Computed values

1. N-decorated O vacancy near the SiO2/Si(001) interface in model 3, 0.3 Å into the Si from interface 1: TASK (remark: one site in one model; a metastable level in HSE06; includes a wider rearrangement of the stack; its depth differs with its charge; the same calculation in HSE06 missed its lab check) +1/0 trap level above the silicon valence band edge 0.27 eV
2. Au_Si + H near the Si4O5N2/Si(001) interface, 3.4 Å into the Si from interface 1: HSE (remark: one site in one model; not checked against measurements) +1/0 trap level above the silicon valence band edge 0.02 eV, 0/-1 trap level above the silicon valence band edge 0.73 eV
3. interstitial O near the interfaces of the Si(110)/SiO2/HfO2 stack, 0.9 Å into the amorphous SiO2 from interface 3, the second interface of SiO2 with HfO2, bonded to 1 Hf + 1 O + 1 Si at charge 0, bonded to 1 Hf + 1 Si at charge -2: HSE (remark: one site in one model; one charge is only metastable; includes a wider rearrangement of the stack; not converged with the cell's size; this method missed its lab check) 0/-2 trap level above the silicon valence band edge -0.18 eV, energy from the 0/-2 defect level up to the conduction band minimum of silicon 1.31 eV, (0/-2) charge transition level above the VBM of amorphous HfO2 2.41 eV, EC − Et (0/-2, a-HfO2) 3.15 eV, (0/-2) charge transition level above the VBM of amorphous SiO2 3.12 eV, EC − Et (0/-2, a-SiO2) 4.36 eV
4. an O vacancy with added H near the interface of HfO2 on Si(001), 1.1 Å into the amorphous HfO2 from interface 1, the upper (001) face of Si against HfO2: HISS (remark: one site in one model; one charge is only metastable; the same calculation in HSE06 missed its lab check) +1/0 trap level above the silicon valence band edge 1.81 eV
5. an N vacancy with added 2 H near the interface of Si2N2O on Si(001), 0.2 Å into the Si from interface 1: r²SCAN (remark: one site in one model; the passivant doesn't stay bonded at the defect; the same calculation in HSE06 missed its lab check) +1/0 trap level above the silicon valence band edge 0.46 eV
6. missing Si atom close to the Al2O3/Si(001) heterointerface, 1.8 Å into the Si from interface 2, the lower (001) face of Si against Al2O3, at a site bonded to 4 Si: HSE (remark: one site in one model; a metastable level; includes a wider rearrangement of the stack; not converged with the cell's size; this method missed its lab check) +2/+1 trap level above the silicon valence band edge 0.45 eV, energy from the +2/+1 defect level up to the conduction band minimum of silicon 0.67 eV, (+2/+1) charge transition level above the VBM of amorphous Al2O3 3.88 eV, EC − Et (+2/+1, a-Al2O3) 1.56 eV
7. interstitial hydrogen near the interface between Si3N4 and Si(111), 0.1 Å into the amorphous Si3N4 from interface 2, bonded to 1 N at charge +1, bonded to 1 Si at charge -1: HSE (remark: one site in one model; this method missed its lab check) +1/0 trap level above the silicon valence band edge 0.62 eV, energy from the +1/0 defect level up to the conduction band minimum of silicon 0.50 eV, (+1/0) charge transition level above the VBM of amorphous Si3N4 1.93 eV, EC − Et (+1/0, a-Si3N4) 2.51 eV, 0/-1 trap level above the silicon valence band edge 0.67 eV, energy from the 0/-1 defect level up to the conduction band minimum of silicon 0.46 eV
8. Si vacancy near the interface in a Hf0.5Zr0.5O2/SiO2/Si(001) stack, 7.2 Å into the Si from interface 1, the upper (001) face of Si against SiO2, at a site bonded to 4 Si: HISS (remark: one site in one model; a nearby site is lower; a lower state of another sort isn't counted; the defect moves or rebonds away from this site; the same calculation in HSE06 missed its lab check) 0/-1 trap level above the silicon valence band edge 0.69 eV